r2SCAN+rVV10 gives the band of the Si-O stretch of O bonded to Hf and Si (mixed with the Si-O stretch of OH bonded to Si; the higher in wavenumber of 2 such; one mode per cell) at the reacting site after the step O-H* + O-Hf(C5H5)(NMe2)2* → (O)2Hf(C5H5)(NMe2)* + HNMe2 (earlier: HfCp(NMe2)3 binds at O-H and loses NMe2 as HNMe2) on amorphous SiO2 with 4.1 OH/nm² (simulation cell of 1.5 nm²) (remark: one small patch, and a learned potential made the glass; the product may have lower forms) a ⟨d⟩ of the stretching bonds of 1.616 Å, a k∥ (Cartesian, interatomic, along the bond) of 25.5 eV/Å² and a relative contribution of the named vibration to the band of 54 %.